Simulation summary

When a hydroxyl's O at an O vacancy holding two H (charge +2) in amorphous InGaZnO4 is calculated with HSE06 ΔSCF on r²SCAN geometries (remark: a learned potential made the glass; without the cell's charged background, about 0.2 eV higher per unit of positive charge; some sites aren't minima in HSE06; some sites include a lasting rearrangement of the glass), the core-level O 1s binding-energy shift (relative to its element's mean in the defect-free film, mean over 15 sites) is 1.44 eV, the core-level O 1s binding-energy shift (relative to its element's mean in the defect-free film, lowest of 15 sites) is 0.46 eV, the core-level O 1s binding-energy shift (relative to its element's mean in the defect-free film, highest of 15 sites) is 2.01 eV, the core-level O 1s binding-energy shift (relative to its element's mean in the defect-free film, mean over the 4 sites where it's bonded to 1 In and 1 Ga) is 1.29 eV and the core-level O 1s binding-energy shift (relative to its element's mean in the defect-free film, mean over the 3 sites where it's bonded to 1 In, 1 Ga and 1 Zn) is 1.63 eV.

We ran r²SCAN ΔSCF on HSE06 geometries on an O atom (bonded to 1 Ga at 1.97 Å, 1 Zn at 2.09 Å and 2 In at 2.11 to 2.45 Å; 1.2 Å from the defect's centre; 6.8 Å into the amorphous InGaZnO4 from the interface) at an O vacancy (charge +2; 6.4 Å into the amorphous InGaZnO4 from the interface) in a stack of all-amorphous Al2O3-on-InGaZnO4 stack (remark: atoms' shifts narrowly missed their lab check; one small model of the interface; includes a wider rearrangement of the stack; atoms move off their sites; the defect has rebonded away from its first site) and found that its core-level O 1s binding-energy shift (relative to the mean line inside the amorphous InGaZnO4 without the defect) is 0.97 eV.

When oxygen-site sulfur in alpha-quartz SiO2 (charge +2, atom: O with 1 S at 1.78 Å and 2 Si at 1.80 to 1.86 Å, 1.8 Å from the defect) is calculated with HSE06 ΔSCF on r²SCAN geometries (remark: such values missed their lab check; metastable, as the same atoms form a lower defect), the core-level O 1s binding-energy shift (relative to the perfect crystal) is 4.21 eV.

When a hydroxyl's O at interstitial H (charge +1) in amorphous indium gallium zinc oxide with an atomic ratio of In:Ga:Zn = 1:2:1 is calculated with LAK ΔSCF on r²SCAN geometries (remark: a learned potential made the glass; without the cell's charged background, about 0.2 eV higher per unit of positive charge; some sites include a lasting rearrangement of the glass), the core-level O 1s binding-energy shift (relative to its element's mean in the defect-free film, mean over 15 sites) is 1.48 eV, the core-level O 1s binding-energy shift (relative to its element's mean in the defect-free film, lowest of 15 sites) is 0.92 eV and the core-level O 1s binding-energy shift (relative to its element's mean in the defect-free film, highest of 15 sites) is 2.46 eV.